DFT results

When MeOH adsorbed on bare TiN(111), ending in Ti (coverage 1.08 per nm², intact) is calculated with vdW-DF2 (remark: at best metastable, as a reacted form is lower in r2SCAN+rVV10), the shortest O_ads–Ti_surf bond distance is 2.38 Å.